With DFT-r2SCAN, we obtain for TlIn3Sc4O8 (Pm) a ΔE_mix vs. Ima2 TlScO2 and Ima2 InScO2 of -0.568 meV per atom.
With DFT-r2SCAN, we obtain for TlInSc2O4 (Cm) a ΔE_mix vs. Ima2 TlScO2 and Ima2 InScO2 of -6.669 meV per atom.